First-principles data

[optB86b-vdW] (H₃O)Br·H₂O [P1]: ΔEf = -0.86 eV/atom
[r2SCAN meta-GGA] quadruple perovskite NaCu₃Ru₄O₁₂: ΔEf = -1.13 eV/atom
[r2SCAN meta-GGA] Zr₁₀Sb₇ [P-31m]: ΔEf = -0.83 eV/atom
[r2SCAN meta-GGA] Fe2HfN2 [P-3m1]: ΔEf = -0.71 eV/atom